{"formula": "gaseous Ru(allyl)Br(CO)2", "case": "name: (allyl)bromodicarbonylruthenium", "xc": "binary-encounter-Bethe (BEB) theory on G0W0 levels//ωB97X-D3(BJ)", "remark": "not checked against measurements", "total ionization cross section at an incident electron energy of 10 eV [Å²]": 0.583, "total ionization cross section at an incident electron energy of 12 eV [Å²]": 2.10, "total ionization cross section at an incident electron energy of 15 eV [Å²]": 4.79, "total ionization cross section at an incident electron energy of 20 eV [Å²]": 9.67, "total ionization cross section at an incident electron energy of 30 eV [Å²]": 17.0, "total ionization cross section at an incident electron energy of 50 eV [Å²]": 22.9}
{"formula": "gaseous GaFBr", "case": "name: bromofluorogallium", "xc": "binary-encounter-Bethe (BEB) theory on G0W0 levels//ωB97X-D3(BJ)", "remark": "not checked against measurements", "total ionization cross section at an incident electron energy of 10 eV [Å²]": 0.0355, "total ionization cross section at an incident electron energy of 12 eV [Å²]": 0.344, "total ionization cross section at an incident electron energy of 15 eV [Å²]": 1.42, "total ionization cross section at an incident electron energy of 20 eV [Å²]": 3.30, "total ionization cross section at an incident electron energy of 30 eV [Å²]": 5.68, "total ionization cross section at an incident electron energy of 50 eV [Å²]": 7.66}
{"formula": "gaseous Ru(EtCp)Et(CO)2", "case": "name: dicarbonyl(ethyl)(ethylcyclopentadienyl)ruthenium", "xc": "binary-encounter-Bethe (BEB) theory on G0W0 levels//ωB97X-D3(BJ)", "remark": "not checked against measurements", "total ionization cross section at an incident electron energy of 10 eV [Å²]": 0.895, "total ionization cross section at an incident electron energy of 12 eV [Å²]": 2.42, "total ionization cross section at an incident electron energy of 15 eV [Å²]": 5.84, "total ionization cross section at an incident electron energy of 20 eV [Å²]": 13.5, "total ionization cross section at an incident electron energy of 30 eV [Å²]": 24.8, "total ionization cross section at an incident electron energy of 50 eV [Å²]": 34.1}
{"formula": "gaseous NiBr", "case": "name: nickel monobromide", "xc": "binary-encounter-Bethe (BEB) theory on Hartree-Fock orbitals with an ωB97M-V threshold", "remark": "not checked against measurements", "total ionization cross section at an incident electron energy of 10 eV [Å²]": 0.189, "total ionization cross section at an incident electron energy of 12 eV [Å²]": 0.964, "total ionization cross section at an incident electron energy of 15 eV [Å²]": 2.13}
{"formula": "gaseous Mo(NtBu)2Br2", "case": "name: dibromobis(tert-butylimido)molybdenum", "xc": "binary-encounter-Bethe (BEB) theory on Hartree-Fock orbitals with an ωB97M-V threshold", "remark": "not checked against measurements", "total ionization cross section at an incident electron energy of 10 eV [Å²]": 0.184, "total ionization cross section at an incident electron energy of 12 eV [Å²]": 1.16}
{"formula": "gaseous ScOF", "case": "name: fluorooxoscandium", "xc": "binary-encounter-Bethe (BEB) theory on Hartree-Fock orbitals with an ωB97M-V threshold", "remark": "not checked against measurements", "total ionization cross section at an incident electron energy of 10 eV [Å²]": 0.00152, "total ionization cross section at an incident electron energy of 12 eV [Å²]": 0.310, "total ionization cross section at an incident electron energy of 15 eV [Å²]": 1.01}
{"formula": "gaseous MgH(OEt)", "case": "name: ethoxohydridomagnesium", "xc": "binary-encounter-Bethe (BEB) theory on Hartree-Fock orbitals with an ωB97M-V threshold", "remark": "not checked against measurements", "total ionization cross section at an incident electron energy of 10 eV [Å²]": 0.0628, "total ionization cross section at an incident electron energy of 12 eV [Å²]": 0.545, "total ionization cross section at an incident electron energy of 15 eV [Å²]": 1.67, "total ionization cross section at an incident electron energy of 20 eV [Å²]": 3.95, "total ionization cross section at an incident electron energy of 30 eV [Å²]": 7.15, "total ionization cross section at an incident electron energy of 50 eV [Å²]": 9.71}
{"formula": "gaseous Ta(NH2)5", "case": "name: pentaamidotantalum", "xc": "binary-encounter-Bethe (BEB) theory on G0W0 levels//ωB97X-D3(BJ)", "remark": "not checked against measurements", "total ionization cross section at an incident electron energy of 10 eV [Å²]": 0.475, "total ionization cross section at an incident electron energy of 12 eV [Å²]": 1.90, "total ionization cross section at an incident electron energy of 15 eV [Å²]": 4.38, "total ionization cross section at an incident electron energy of 20 eV [Å²]": 8.89, "total ionization cross section at an incident electron energy of 30 eV [Å²]": 14.8, "total ionization cross section at an incident electron energy of 50 eV [Å²]": 19.6}
{"formula": "gaseous V(vinyl)Cl3", "case": "name: trichloro(vinyl)vanadium", "xc": "binary-encounter-Bethe (BEB) theory on Hartree-Fock orbitals with an ωB97M-V threshold", "remark": "not checked against measurements; its ionization threshold is unsure", "total ionization cross section at an incident electron energy of 10 eV [Å²]": 0.0646, "total ionization cross section at an incident electron energy of 12 eV [Å²]": 0.218}
{"formula": "gaseous BMe2(OPh)", "case": "name: dimethyl(phenoxy)borane", "xc": "binary-encounter-Bethe (BEB) theory on G0W0 levels//ωB97X-D3(BJ)", "remark": "not checked against measurements", "total ionization cross section at an incident electron energy of 10 eV [Å²]": 0.273, "total ionization cross section at an incident electron energy of 12 eV [Å²]": 1.04, "total ionization cross section at an incident electron energy of 15 eV [Å²]": 3.23, "total ionization cross section at an incident electron energy of 20 eV [Å²]": 8.36, "total ionization cross section at an incident electron energy of 30 eV [Å²]": 16.0, "total ionization cross section at an incident electron energy of 50 eV [Å²]": 22.2}
{"formula": "gaseous Te(SiMe3)Cl", "case": "name: chloro(trimethylsilyl)tellurium", "xc": "binary-encounter-Bethe (BEB) theory on G0W0 levels//ωB97X-D3(BJ)", "remark": "not checked against measurements", "total ionization cross section at an incident electron energy of 10 eV [Å²]": 0.702, "total ionization cross section at an incident electron energy of 12 eV [Å²]": 1.85, "total ionization cross section at an incident electron energy of 15 eV [Å²]": 4.77, "total ionization cross section at an incident electron energy of 20 eV [Å²]": 10.3, "total ionization cross section at an incident electron energy of 30 eV [Å²]": 17.3, "total ionization cross section at an incident electron energy of 50 eV [Å²]": 22.0}
{"formula": "gaseous V(NtBu)I3", "case": "name: (tert-butylimido)triiodovanadium", "xc": "binary-encounter-Bethe (BEB) theory on Hartree-Fock orbitals with an ωB97M-V threshold", "remark": "not checked against measurements; its ionization threshold is unsure", "total ionization cross section at an incident electron energy of 10 eV [Å²]": 0.454, "total ionization cross section at an incident electron energy of 12 eV [Å²]": 2.34, "total ionization cross section at an incident electron energy of 15 eV [Å²]": 6.56, "total ionization cross section at an incident electron energy of 20 eV [Å²]": 13.5, "total ionization cross section at an incident electron energy of 30 eV [Å²]": 22.4, "total ionization cross section at an incident electron energy of 50 eV [Å²]": 28.7}
{"formula": "gaseous AlCl(NHtBu)", "case": "name: (tert-butylamido)chloroaluminium", "xc": "binary-encounter-Bethe (BEB) theory on G0W0 levels//ωB97X-D3(BJ)", "remark": "not checked against measurements", "total ionization cross section at an incident electron energy of 10 eV [Å²]": 0.368, "total ionization cross section at an incident electron energy of 12 eV [Å²]": 1.01, "total ionization cross section at an incident electron energy of 15 eV [Å²]": 3.36, "total ionization cross section at an incident electron energy of 20 eV [Å²]": 8.22, "total ionization cross section at an incident electron energy of 30 eV [Å²]": 14.9, "total ionization cross section at an incident electron energy of 50 eV [Å²]": 19.9}
{"formula": "gaseous GeMe3Et", "case": "name: ethyltrimethylgermane", "xc": "binary-encounter-Bethe (BEB) theory on G0W0 levels//ωB97X-D3(BJ)", "remark": "not checked against measurements", "total ionization cross section at an incident electron energy of 10 eV [Å²]": 0.00711, "total ionization cross section at an incident electron energy of 12 eV [Å²]": 0.704, "total ionization cross section at an incident electron energy of 15 eV [Å²]": 2.67, "total ionization cross section at an incident electron energy of 20 eV [Å²]": 7.46, "total ionization cross section at an incident electron energy of 30 eV [Å²]": 14.1, "total ionization cross section at an incident electron energy of 50 eV [Å²]": 19.0}
{"formula": "gaseous ScH(OiPr)2", "case": "name: hydridodiisopropoxoscandium", "xc": "binary-encounter-Bethe (BEB) theory on Hartree-Fock orbitals with an ωB97M-V threshold", "remark": "not checked against measurements", "total ionization cross section at an incident electron energy of 10 eV [Å²]": 0.146, "total ionization cross section at an incident electron energy of 12 eV [Å²]": 0.689, "total ionization cross section at an incident electron energy of 15 eV [Å²]": 2.47, "total ionization cross section at an incident electron energy of 20 eV [Å²]": 7.19, "total ionization cross section at an incident electron energy of 30 eV [Å²]": 14.4, "total ionization cross section at an incident electron energy of 50 eV [Å²]": 20.6}
{"formula": "gaseous Te(CF3)", "case": "name: (trifluoromethyl)tellurium", "xc": "binary-encounter-Bethe (BEB) theory on G0W0 levels//ωB97X-D3(BJ)", "remark": "not checked against measurements", "total ionization cross section at an incident electron energy of 10 eV [Å²]": 0.191, "total ionization cross section at an incident electron energy of 12 eV [Å²]": 0.816, "total ionization cross section at an incident electron energy of 15 eV [Å²]": 1.85, "total ionization cross section at an incident electron energy of 20 eV [Å²]": 3.54, "total ionization cross section at an incident electron energy of 30 eV [Å²]": 6.39, "total ionization cross section at an incident electron energy of 50 eV [Å²]": 8.86}
{"formula": "gaseous GeH3(SMe)", "case": "name: (methanethiolato)germane", "xc": "binary-encounter-Bethe (BEB) theory on G0W0 levels//ωB97X-D3(BJ)", "remark": "not checked against measurements", "total ionization cross section at an incident electron energy of 10 eV [Å²]": 0.173, "total ionization cross section at an incident electron energy of 12 eV [Å²]": 0.756, "total ionization cross section at an incident electron energy of 15 eV [Å²]": 2.40, "total ionization cross section at an incident electron energy of 20 eV [Å²]": 5.41, "total ionization cross section at an incident electron energy of 30 eV [Å²]": 9.34, "total ionization cross section at an incident electron energy of 50 eV [Å²]": 11.9}
{"formula": "gaseous 1-C6H12", "case": "name: 1-hexene", "xc": "binary-encounter-Bethe (BEB) theory on G0W0 levels//ωB97X-D3(BJ)", "remark": "not checked against measurements", "total ionization cross section at an incident electron energy of 10 eV [Å²]": 0.0330, "total ionization cross section at an incident electron energy of 12 eV [Å²]": 0.358, "total ionization cross section at an incident electron energy of 15 eV [Å²]": 2.04, "total ionization cross section at an incident electron energy of 20 eV [Å²]": 5.88, "total ionization cross section at an incident electron energy of 30 eV [Å²]": 11.6, "total ionization cross section at an incident electron energy of 50 eV [Å²]": 16.1}
{"formula": "gaseous Mn(CF3)(CO)5", "case": "name: pentacarbonyl(trifluoromethyl)manganese", "xc": "binary-encounter-Bethe (BEB) theory on G0W0 levels//ωB97X-D3(BJ)", "remark": "not checked against measurements", "total ionization cross section at an incident electron energy of 10 eV [Å²]": 0.130, "total ionization cross section at an incident electron energy of 12 eV [Å²]": 0.593, "total ionization cross section at an incident electron energy of 15 eV [Å²]": 1.35, "total ionization cross section at an incident electron energy of 20 eV [Å²]": 4.60, "total ionization cross section at an incident electron energy of 30 eV [Å²]": 11.8, "total ionization cross section at an incident electron energy of 50 eV [Å²]": 19.3}